PF3 adsorbed on Rh(111) precovered with 6.0 O per nm², 1.01 nm² cell by RPBE//rev-vdW-DF2 (remark: the same calculation in rev-vdW-DF2 missed its lab check on clean surfaces) => adsorption energy (negative if bound) -0.97 eV, change in adsorption energy from the clean surface (positive if weaker) 0.23 eV